{"formula": "α-cristobalite SiO2(101) with 4.9 single silanols per nm²", "case": "reaction O-VO(OiPr)2* + H → O-VO(OiPr)(OCMe2)* + H2 (hydrogen abstraction by a radical; following O-H* + VO(OiPr)3 → O-VO(OiPr)2* + iPrOH; the grafted V is bonded to one O of the surface), 1.63 nm² cell", "xc": "r²SCAN+rVV10", "Bader charge of the reacting C atom at the transition state [e]": 0.50}
{"formula": "amorphous gallium zinc oxide with an atomic Ga:Zn ratio of 1:5", "case": "Zn atom (neighbours O at 1.93, 1.95 and 1.98 Å; H at 1.67 Å; nearest metal Zn at 2.55 Å; 1.67 Å from the defect) at an O vacancy holding one H (charge +1; as H on metal; the missing O was bonded to 5 Zn; nearest metals Zn at 2.1 Å, Zn at 2.1 Å, Zn at 2.4 Å, Zn at 2.4 Å and Zn at 2.8 Å)", "xc": "r2SCAN", "remark": "such values missed their lab check; a learned potential made the glass", "quadrupole coupling C_Q of ⁶⁷Zn [MHz]": 20.1, "field-gradient asymmetry η": 0.51}